Calculated properties

| crystal | case | functional | remark | ⟨M–O⟩ bond length of 3-coordinated surface O atoms [Å] | mean Bader charge of 3-coordinate oxygen at the surface [e] |
|---|---|---|---|---|---|
| free-standing ZrO2 slab (parent phase: tetragonal P42/nmc, orientation: (100), cation layers: 7) | orientation given in the axes of a 3.6 × 3.6 × 5.2 Å cell, both faces clean | r2SCAN+rVV10 | not checked against measurements | 2.16 | -1.32 |
| free-standing HfO2 slab (parent phase: tetragonal P42/nmc, orientation: (101), cation layers: 5) | hkl in the 3.6 × 3.6 × 5.2 Å cell setting, O → 2 F substitution at a coverage of 4 per 45 Å² on each surface | r2SCAN+rVV10 | not checked against measurements; it may have no barrier to the lower form; only metastable | 2.08 | -1.30 |